First-principles data

* rutile-type ZrO2 in P42/mnm: MACE-MPA-0 (machine-learned potential) bulk modulus B0 196 GPa [lab value: ZrO2 (ZrO2 type, 7-coordinated, P21/c): bulk modulus 210 GPa]